When a P atom (bonded to 3 H, and to 2 Co of the surface) of intact adsorbed PH3 on adsorbate-free Co (0001) facet (surface coverage 1.19 nm⁻²) is calculated with r²SCAN ΔSCF on r²SCAN+rVV10 geometries (remark: its lab check passed, but had no case like this; at best metastable, as a reacted form is lower), the core-level P 2p3/2 binding energy (from the Fermi level, calibrated to one measured line) is 130.33 eV.
We ran HSE06 ΔSCF on an added P atom (bonded to 1 O at 1.65 Å and 2 Si at 2.33 Å; 0.3 Å into the Si from the Si/SiO2 interface at the channel's lower face) at a Si dangling bond (backed by two Si and one O) with P in place of the Si (charge 0; 0.3 Å into the Si from the Si/SiO2 interface at the channel's lower face) in a stack of Si(001)-supported HfO2/SiO2 containing La dopants (remark: atoms' shifts narrowly missed their lab check; one small model of the interface) and found that its core-level P 2p3/2 binding energy (from the valence band maximum of Si, calibrated to one measured line) is 129.63 eV.
When a surface P atom (bonded to H and 3 In; 0.4 Å below the adsorbate-free surface's top heavy atom) beside the adsorbed product of the step H2 → H* + H* (H2 dissociates at a bond to H) on clean (110)-oriented InP surface (surface coverage 0.68 nm⁻²) is calculated with PBEsol ΔSCF on r²SCAN+rVV10 geometries (remark: its lab check passed, but had no case like this; the product may have lower forms), the core-level P 2p3/2 binding energy (from the vacuum level of the adsorbate-free surface, calibrated to one measured line) is 134.18 eV and the core-level P 2p3/2 binding-energy shift (relative to the substrate's own line) is 0.67 eV.